spinel ZnGa2O4 (Fd-3m) | GGA-PBE | volumetric mass density: 5.890 g cm⁻³ | average distance from each atom to its closest neighbor: 2.008 Å | lattice parameter a: 8.464 Å | average distance from Zn to its 4 nearest neighbors: 2.003 Å; vs measured: density 6.17 g/cm³ (spinel, single crystal), a = 8.34 Å (H1_1 (spinel type), diffraction)
hexagonal PtRu₅ (P-6m2, #187), neutral ruthenium-site vacancy (site 3 of 3), biaxially strained by +1.5% in the (0001) plane, cell of 24 atoms | GGA-PBE | density of states within about 0.4 eV of the Fermi energy: 1.164 states/eV per atom
rock-salt ScSb (001) surface (Fm-3m, #225), film 11.8 angstroms in thickness | GGA-PBEsol | work function Φ: 4.39 eV
W2GeSi3 (Amm2), neutral Si vacancy (next to 5 Si and 5 W), 36-atom cell, from the pure elements | PET-MAD-S 1.6 (machine-learned potential) | formation energy E_f: 1.77 eV